DFT results

Formula & Space group & Method & Result \\
\hline
BiSe2 & C2/m & hybrid DFT (HSE06) & calculated least direct gap 1.30 eV \\
CaGeF6 & R-3 & hybrid DFT (HSE06) & calculated least direct gap 9.03 eV; calculated band gap with spin-orbit coupling 8.98 eV \\
BaCaTe4 & I422 & hybrid DFT (HSE06) & calculated least direct gap 1.90 eV \\
Na3InCl6 & P-31c & hybrid DFT (HSE06) & calculated least direct gap 5.41 eV; calculated band gap with spin-orbit coupling 5.36 eV \\